We ran r2SCAN on cubic YScZnIn [F-43m] (on the lattice of YScAgIn) (remark: doubtful) and found that its resistivity at 300 K is 36 μΩ cm. When trigonal Sc3C2 [P-3m1] (at 15 GPa) is calculated with r2SCAN, the calculated band gap is 0.0 eV. We ran OFR2 on monoclinic Mg2TiPb [C2/m] and found that its density of states within about 0.4 eV of the Fermi level is 0.660 states/eV per atom. We ran rigid-ion Morse (force field) on MgSiO3 post-perovskite [Cmcm] (+1% uniaxial strain along [010]) and found that its energy relative to the unstrained cell is 0.932 meV/atom and its uniaxial stress, positive in tension is 3.401 GPa.